DFT results

We ran r²SCAN+D3(BJ)+SOC on S1 Sn1 Te1 [I2$_{1}$2$_{1}$2$_{1}$] (-3% uniaxial strain along [100], other dimensions held) and found that its strain energy per atom is 3.604 meV per atom and its longitudinal stress in uniaxial tension (+) or compression (−) is -1.181 GPa. We ran rVV10 on rhombohedral ZnIn$_{2}$S$_{4}$ (+1.5% biaxial strain in the (0001) plane) and found that its strain energy per atom is 3.657 meV per atom and its mean biaxial stress (tension positive) is 1.599 GPa. We ran DFT (r2SCAN) on Br2 F4 Ge1 Rb2 [I4/mmm] (+0.75% biaxial strain in the (100) plane) and found that its strain energy per atom is 0.295 meV per atom and its mean biaxial stress (tension positive) is 0.250 GPa. When Ac1 K1 Se2 [R$\bar{3}$m] (-1% biaxial strain in the (0001) plane) is calculated with r²SCAN+D3(BJ), the strain energy per atom is 1.573 meV per atom and the mean biaxial stress (tension positive) is -0.750 GPa. When Au3 Cu1 [Pm$\bar{3}$m] (-4.5% uniaxial strain along [111], other dimensions held) is calculated with PET-OMAD-S (machine-learned potential), the strain energy per atom is 25.03 meV per atom and the longitudinal stress in uniaxial tension (+) or compression (−) is -12.51 GPa. We ran PET-OMat-S (machine-learned potential) on In2AlNAs2 [I-4m2] (+1% biaxial strain in the (001) plane) and found that its strain energy per atom is 1.425 meV per atom and its mean biaxial stress (tension positive) is 0.974 GPa. When hexagonal GeSb$_{4}$Te$_{7}$ (-0.75% uniaxial strain along [11-20]) is calculated with rVV10, the strain energy per atom is 0.309 meV per atom and the longitudinal stress in uniaxial tension (+) or compression (−) is -0.397 GPa. When Al2 As5 B1 Ga2 [R3m] (+1.5% biaxial strain in the (10-10) plane, other dimensions held) is calculated with PET-OMat-S+D3(BJ) (machine-learned potential), the strain energy per atom is 5.441 meV per atom and the mean biaxial stress (tension positive) is 2.658 GPa. When Ac1 Cs1 F4 [P4/mmm] (+3% uniaxial strain along [001], other dimensions held) is calculated with SevenNet-l3i5 (machine-learned potential), the strain energy per atom is 3.789 meV per atom and the longitudinal stress in uniaxial tension (+) or compression (−) is 1.801 GPa. When Cs$_{2}$AgBiBr$_{6}$ double perovskite (+1.5% biaxial strain in the (001) plane) is calculated with DFT (r2SCAN), the strain energy per atom is 1.947 meV per atom and the mean biaxial stress (tension positive) is 0.582 GPa. We ran MACE-MPA-0 (machine-learned potential) on Br6 Cd1 Li2 Sn1 [R3] (-1.5% biaxial strain in the (10-10) plane) and found that its strain energy per atom is 1.495 meV per atom and its mean biaxial stress (tension positive) is -0.561 GPa. We ran DFT (PBEsol) on Cu1 La1 O2 [P6$_{3}$/mmc] (+0.5% biaxial strain in the (0001) plane) and found that its strain energy per atom is 0.338 meV per atom and its mean biaxial stress (tension positive) is 0.863 GPa. When spinel ZnGa$_{2}$O$_{4}$ [Fd$\bar{3}$m] (-1.5% uniaxial strain along [111]) is calculated with DFT (PBEsol), the strain energy per atom is 2.021 meV per atom and the longitudinal stress in uniaxial tension (+) or compression (−) is -4.141 GPa. We ran hybrid DFT (HSE06) on Co1 In1 Mn2 [F$\bar{4}$3m] (-1.5% biaxial strain in the (111) plane) (remark: not the ground state; doubtful) and found that its strain energy per atom is 4.960 meV per atom and its mean biaxial stress (tension positive) is -3.309 GPa. When Cd5 S3 Se1 Te2 Zn1 [Cm] (-1% biaxial strain in the (010) plane) is calculated with DFT (r2SCAN), the strain energy per atom is 1.320 meV per atom and the mean biaxial stress (tension positive) is -0.752 GPa. We ran DFT (r2SCAN) on Al2 Ge1 Se1 [I$\bar{4}$2d] (+2% biaxial strain in the (001) plane) and found that its strain energy per atom is 5.683 meV per atom and its mean biaxial stress (tension positive) is 1.874 GPa. We ran GFN1-xTB (tight binding) on ordered InP$_{0.75}$As$_{0.25}$ [P3m1] (+2.4% uniaxial strain along [0001]) and found that its strain energy per atom is 4.448 meV per atom and its longitudinal stress in uniaxial tension (+) or compression (−) is 2.228 GPa. When Ba2ScSbO6 [Fm-3m] (+2.25% biaxial strain in the (001) plane) is calculated with PET-OMAD-S (machine-learned potential), the strain energy per atom is 11.81 meV per atom and the mean biaxial stress (tension positive) is 5.834 GPa. We ran MEAM (force field) on Mo1 Pt2 [Immm] (-1.6% biaxial strain in the (100) plane) and found that its strain energy per atom is 11.79 meV per atom and its mean biaxial stress (tension positive) is -8.540 GPa. We ran PET-OMAD-S (machine-learned potential) on BCT-ZnO (+1.6% uniaxial strain along [001]) and found that its strain energy per atom is 1.175 meV per atom and its longitudinal stress in uniaxial tension (+) or compression (−) is 1.941 GPa. We ran rMS-RPBEl on BeCdSeTe [Pmm2] (+1.5% uniaxial strain along [001], other dimensions held) and found that its strain energy per atom is 1.202 meV per atom and its longitudinal stress in uniaxial tension (+) or compression (−) is 1.196 GPa. When B1 SrO (+1% uniaxial strain along [110]) is calculated with DFT (r2SCAN), the strain energy per atom is 0.701 meV per atom and the longitudinal stress in uniaxial tension (+) or compression (−) is 1.431 GPa. We ran OFR2 on Al2 In1 N4 Sc1 [P2/m] (-1% biaxial strain in the (001) plane) and found that its strain energy per atom is 3.637 meV per atom and its mean biaxial stress (tension positive) is -5.567 GPa. When YPb2SbO6 [C2/m] (+3% shear strain between [001] and [010]) is calculated with r²SCAN+SOC, the strain energy per atom is 2.646 meV per atom and the shear stress component is 1.973 GPa.